First-principles data

* PbSrBa2Te2S2 (#10): PET-MAD-S 1.6 (machine-learned potential) (remark: doubtful: the cell and its end members may not have kept one structure) formation energy referenced to the P2/m phases of Ba2SrPbTe4 and Ba2SrPbS4 79.16 meV per atom